DFT results

## N on O's site near the interface of amorphous HfO2 on amorphous In2O3, 2.3 Å into the amorphous In2O3 from interface 1
r²SCAN results
remark: one site in one model; shallow levels aren't counted; includes a wider rearrangement of the stack; a more oxidized form may be more stable
stable charge state at the VBM of amorphous In₂O₃: 5 e
stable charge state at the CBM of amorphous In₂O₃: 2 e